Crystal & Symmetry & Method & Result \\
\hline
NbCoB & Pmmn, orthorhombic & r2SCAN & atomic volume 11.0 Å³ per atom \\
HoCr$_2$Si$_2$ & I4/mmm, tetragonal & r2SCAN & E$_{form}$ -0.57 eV atom⁻¹ \\